Simulation summary

r²SCAN+rVV10 predicts that SH on Se's site in free-standing monolayer 2H-MoSe2 (remark: a lower bound, as the guest's own compounds aren't counted; not checked against measurements) has a formation energy when neutral (Mo-rich, with S from α-S and H from H2 gas) of -0.08 eV and a formation energy when neutral (Se-rich, with S from α-S and H from H2 gas) of 0.94 eV.
rev-vdW-DF2 predicts that an adatom of In on free-standing monolayer 2H-MoS2 (remark: depends on the cell's size; a carrier spreads over the cell; not checked against measurements) has a charge-neutral formation energy relative to the elemental solid of In of 1.05 eV.
HSE06 predicts that a single C-for-S substitution in a freestanding 2H-WS2 monolayer strained in plane to ε_xx = ε_yy = +2% (remark: not checked against measurements) has a formation energy when neutral (from graphite and α-S) of 3.94 eV.
rev-vdW-DF2 gives free-standing 2H-phase WSe2 monolayer with one Se atom replaced by OH (remark: not checked against measurements) a formation energy when neutral (from O2 gas, H2 gas and solid Se) of -0.38 eV.